Formula; Space group; Case; Theory; Result; measured
Be71W; P-62m; -; r2SCAN; net moment 0.0 μB/atom; -
AcTe; Pm-3m; -; LDA; energy of formation -1.5 eV/atom; -
GeSe (germanium selenide); P63mc; -; r2SCAN+rVV10; energy of formation -0.1 eV/atom; GeSe (Pnma): formation enthalpy = -50.3 kJ/mol (298.15 K)
SnGa4Ir5 (001); I4mm; -; r2SCAN; surface energy 0.7 J/m2; -
PbThI6; P-31c; -; r2SCAN+rVV10; energy of formation -1.1 eV/atom; -
CuBaLiGe (100); P21/m; -; PBE; work function 2.4 eV; -
KBiO2; C2/c; -; DD-r2SCANH with spin-orbit coupling; excess of the least direct gap over the band gap by DD-r2SCANH 0.00 eV; -
LuLaSb2 (10-14); R-3m; -; r2SCAN+rVV10; work function 4.0 eV; -
AlGa2InSb4 at a strain of +1.4%; -; -; VASP (HSE06, coarse mesh); "radiative coefficient B 0.896 10⁻¹⁰ cm³/s; log10 of the direct hole Auger coefficient Cp -28.56 cm⁶/s; height of the lowest X or L valley 0.137 eV"; -
NaLuF4 (sodium lutetium fluoride); P4/mmm; -; r2SCAN; calculated band gap 7.0 eV; -
ZnCdBaF6; Cmc21; -; r2SCAN; energy of formation -3.1 eV/atom; -
B(CF3)Cl2 at 200 °C; -; -; our DFT code (PBE-D3); "saddle energy on oxide -0.03 eV; reaction energy on oxide -0.62 eV; log10 of the selectivity for oxide -2.97"; -
Mg(BF4)2 (magnesium tetrafluoroborate); P-3m1; -; r2SCAN; "density 2.57 g/cm³; energy above competing phases -42 meV/atom; cohesive energy 5.21 eV/atom"; -
Si: silicon with 1 Ga added and 3 Si removed, structure a61d09; -; -; our DFT code (PBEsol); energy from the start -0.52 eV; -
Sn2Ir3Th; P6/mmm; -; r2SCAN+rVV10; net moment 0.0 μB/atom; -
CuSbI; R-3m; -; r2SCAN+rVV10; energy of formation -0.1 eV/atom; -
ordered BeTe0.5Se0.5; Pna21; -; HSE06; calculated band gap 3.4 eV; -
CdNa2S2; P-4m2; -; r2SCAN; energy of formation -1.1 eV/atom; -
Li3SbSe4; P-43m; -; HSE06; calculated least direct gap 2.79 eV; -
BaNa4O3; C2/m; -; r2SCAN; volume 16 Å³/atom; -
BiPbPdAc; P4/nmm; -; r2SCAN; "density 10.61 g/cm³; energy above competing phases 136 meV/atom; cohesive energy 3.84 eV/atom; states at Fermi level 0.60 per eV per atom"; -
wurtzite magnesium telluride; -; -; r2SCAN; energy of formation -1.1 eV/atom; formation enthalpy = -208 kJ/mol, or -1.08 eV/atom (wurtzite (B4), 298 K)
Ni2MgLa2 (310); P4/mbm; non-spin-polarized; r2SCAN; surface energy 1.0 J/m2; -
RhSrGe; Pnma; -; r2SCAN; "density 5.89 g/cm³; cohesive energy 4.41 eV/atom; states at Fermi level 0.299 per eV per atom"; -